DFT results

With rMS-RPBEl, we obtain for Cs2UI4Br2 (I4/mmm, tetragonal) (remark: doubtful: it includes the strain energy of another functional's geometry) a mixing energy relative to Cs2UBr6 and Cs2UI6 in the Fm-3m structure of -15.86 meV per atom.
With rMS-RPBEl, we obtain for Cs2UI2Br4 (I4/mmm, tetragonal) (remark: doubtful: it includes the strain energy of another functional's geometry) a mixing energy relative to Cs2UBr6 and Cs2UI6 in the Fm-3m structure of -26.61 meV per atom.